DFT results

Q: What does r2SCAN give for ZrAg5 in P4/mmm, tetragonal (remark: doubtful: the k-mesh, or the interpolation on it, may be too coarse)?
A: The lattice constant a is 2.966 Å and the lattice constant c is 12.33 Å.

Task: estimate the PBEsol result for SrAgO2 in C2/m, monoclinic.
Answer: lattice constant a 7.165 Å, lattice constant b 9.461 Å, lattice constant c 3.567 Å, density 6.250 g/cm³, mean distance to the nearest neighbour 2.160 Å and β of the conventional cell 90.63 °

Task: estimate the HISS result for CsKPdI2Cl2 in P2/m, monoclinic.
Answer: transverse speed of sound in a polycrystal 1.226 km/s and elastic Debye temperature 120.3 K

Task: estimate the r²SCAN+rVV10 result for TaPd6Sn in P4/mmm, tetragonal.
Answer: density of states within about 0.2 eV of the Fermi level 0.434 states/eV per atom